- Al(N(CH3)2)3 adsorbed on Al/Ni-terminated NiAl(110) precovered with 3.0 CH2CHCH2 per nm², periodic surface cell of 1.64 square nanometres: rev-vdW-DF2 (remark: the layer rearranges into a higher form than its reference, and a lower one may exist) shortest Al–Ni bond length between adsorbate and surface 2.38 angstrom, shortest aluminum-aluminum bond from adsorbate to surface 2.87 angstrom, shortest N–Al bond length between adsorbate and surface 2.05 angstrom, max. Al-N bond length (adsorbate) 2.00 angstrom, max. C-N bond length (adsorbate) 1.48 angstrom